At the DD-RSH-CAM level, the point defect Sb(Ga) in luzonite-type Ga0.75Al0.25As (ordered phase of the alloy) shows a shortest Sb–As bond length, q = +2 of 2.59 Å, an off-centre displacement of the Sb atom at charge +2 of 0.00 Å, a shortest Sb–As bond length, q = +1 of 2.66 Å, an off-centre displacement of the Sb atom at charge +1 of 0.01 Å, a shortest Sb–As bond length, q = 0 of 2.72 Å and an off-centre displacement of the Sb atom at charge 0 of 0.02 Å.